r2SCAN+rVV10 on r2SCAN geometries run on clean Si(100)-p(2×2) asymmetric-dimer surface after addition of 13.5 F/nm², one impact of a neutral 5 eV H atom, normal incidence (θ = 0°), target point 0.1 Å from the highest Si atom, passing 1.30 Å from F 0.8 Å above the top and 1.50 Å from F 0.6 Å above the top, slab held at 0 K, at F_max on the projectile (remark: not checked against measurements; one trajectory, not a mean) finished: potential energy referenced to the undisturbed surface and a distant projectile = 4.14 eV